Simulation summary

Q: What does r2SCAN+rVV10 give for tetragonal Pt3CoCa2Si4 (P-4m2, no. 115)?
A: The mean density of states in a window of roughly ±0.4 eV centred on EF is 0.406 states/eV per atom, the spin polarization P close to the Fermi level is 2.97 % and the highest spin magnetic moment among all atomic sites is 0.968 μ_B.

Task: estimate the r²SCAN result for the (110) surface of Rb3RhH6 (Fm-3m) (6.1 Å film).
Answer: calculated lowest direct bandgap 2.373 eV

Q: What does HSE06 give for hexagonal Pt3SrSi2 (P6/mmm, no. 191)?
A: The enthalpy of formation is -0.95 eV/atom.

Task: estimate the r²SCAN result for a neutral Ti vacancy (site 1 of 2) in Ti6ZnBi (P-6m2) (24-atom cell, from the pure elements).
Answer: E_form 1.38 eV

Q: What does BEEF-vdW give for rhombohedral La4Te3S (R-3m, no. 166)?
A: The mean density of states in a window of roughly ±0.4 eV centred on EF is 0.791 states/eV per atom.

Q: What does HSE06 give for a (010)-oriented orthorhombic SnRbCl3 surface (Amm2, no. 38) (15.2 Å slab) (remark: doubtful: the cells may differ in a second way, such as a distortion that only some of them made, so their differences needn't come from the stated change)?
A: The calculated lowest direct bandgap is 2.943 eV.

Q: What does r2SCAN+SOC give for Zr4Ag3 (I4/mmm)?
A: The mean density of states in a window of roughly ±0.2 eV centred on EF is 0.542 states/eV per atom.

Task: estimate the PBEsol result for the (101) surface of Sc3GeN (P4/mbm) (5.3 Å film).
Answer: mean density of states in a window of roughly ±0.2 eV centred on EF 0.948 states/eV per atom

Task: estimate the PET-OMat-S (machine-learned potential) result for a (100)-oriented tetragonal NbYSi surface (P4/nmm, no. 129) (13.9 Å slab).
Answer: E_surf 1.68 J/m²

Task: estimate the N12 result for a neutral native Ir interstitial in tetragonal Ir5Sc2P2 (P4/mmm, no. 123) (supercell of 36 atoms).
Answer: mean density of states in a window of roughly ±0.4 eV centred on EF 0.396 states/eV per atom

Q: What does HISS give for the (11-20) surface of SrPb2Te3 (P-3m1) (11.5 Å film) (remark: doubtful: it includes the strain energy of another functional's geometry)?
A: The E_surf is 0.46 J/m².

Task: estimate the PBEsol result for a (001)-oriented tetragonal Ni4NbP2 surface (P4_2/mnm, no. 136) (8.8 Å slab).
Answer: E_surf 2.37 J/m²

Q: What does PET-OMat-S (machine-learned potential) give for a (001)-oriented tetragonal Cu4YP2 surface (P4_2/mnm, no. 136) (5.6 Å slab)?
A: The E_surf is 1.23 J/m².

Q: What does HSE06 give for a Pb-for-Pd substitution in δ-Al3Pd2 (8.33% Pb doping)?
A: The mean density of states in a window of roughly ±0.4 eV centred on EF is 0.168 states/eV per atom.

Task: estimate the PBEsol+D3(BJ) result for AlB2P2As (I-4m2) (remark: doubtful).
Answer: average electron effective mass 0.38 m₀

Q: What does rev-vdW-DF2 give for GeSb2Te4 (R3m)?
A: The calculated widest gap in the density of states around EF is 0.245 eV and the calculated E_LUMO − E_HOMO is 0.245 eV.

Q: What does r2SCAN+D3(BJ)-ATM give for a sheet of InGaSSe (P3m1) (2 layers) (remark: doubtful)?
A: The CBM depth below vacuum is 4.46 eV.

Task: estimate the r²SCAN result for a (11-20)-oriented rhombohedral Cu2NiSr surface (R3m, no. 160) (10.3 Å slab).
Answer: E_surf 1.16 J/m²

Q: What does r²SCAN give for Hg substituting for In in Sc2InN3 (P2/m) (1 in 4)?
A: The unit cell dimension a is 5.592 Å, the unit-cell parameter b is 3.234 Å, the cell length c is 7.909 Å, the average distance from the impurity site to the 6 nearest atoms is 2.381 Å and the change in average atomic volume is 0.921 %.

Q: What does SOGGA give for a (100)-oriented tetragonal CuSrSeF surface (P4/nmm, no. 129) (4.0 Å slab)?
A: The CBM depth below vacuum is 2.90 eV.

Q: What does r²SCAN give for a Cu-for-Pt substitution in tetragonal Ga4PtRu2 (I4/mmm, no. 139) (on 1 of 4 sublattice sites)?
A: The mean density of states in a window of roughly ±0.4 eV centred on EF is 0.355 states/eV per atom.

Q: What does PBEsol give for an I-for-Te substitution in tetragonal AuBa2Te2F2 (P-4m2, no. 115) (on 1 of 8 sublattice sites)?
A: The mean density of states in a window of roughly ±0.4 eV centred on EF is 0.374 states/eV per atom.

Q: What does PBEsol+DMFT give for tetragonal In2NiCo5 (I4/mmm, no. 139)?
A: The largest screened d-shell local moment in the paramagnetic phase is 1.064 μ_B, the maximum instantaneous local moment of a d shell is 1.641 μ_B and the quasi-particle mass in units of the bare band mass is 3.278.

Task: estimate the r²SCAN result for the (001) surface of Ru6Al5P (Immm) (18.8 Å film).
Answer: work function Φ 4.74 eV

Q: What does PBEsol give for orthorhombic CoTi3 (Imm2, no. 44)?
A: The polycrystalline transverse sound velocity is 2.416 km/s and the elastic Debye temperature θD is 330.5 K.

Q: What does r²SCAN give for monoclinic Sn4Si3C (Cm, no. 8)?
A: The mean density of states in a window of roughly ±0.4 eV centred on EF is 0.107 states/eV per atom.

Q: What does PBEsol give for the (001) surface of NaIBr3 (P-1) (16.1 Å film)?
A: The CBM depth below vacuum is 4.86 eV.

Q: What does r2SCAN+rVV10 give for hexagonal VGe2 (P6_222, no. 180)?
A: The enthalpy of formation is -0.17 eV/atom.

Q: What does r²SCAN give for neutral H in an interstitial position in hexagonal Fe2Lu (P6_3/mmc, no. 194) (supercell of 36 atoms)?
A: The mean density of states in a window of roughly ±0.4 eV centred on EF is 0.780 states/eV per atom, the spin polarization P close to the Fermi level is -42.21 %, the total spin magnetic moment of the cell is 42.02 μ_B and the highest spin magnetic moment among all atomic sites is 2.301 μ_B.

Task: estimate the PBEsol result for trigonal CdNa2STe (P3m1, no. 156).
Answer: average electron effective mass 0.13 m₀

Q: What does r²SCAN give for a (100)-oriented tetragonal PdIr2Si2 surface (P4/mbm, no. 127) (10.5 Å slab)?
A: The work function Φ is 5.06 eV.

Task: estimate the MS2 result for orthorhombic Al12NiRu (Amm2, no. 38).
Answer: mean density of states in a window of roughly ±0.4 eV centred on EF 0.395 states/eV per atom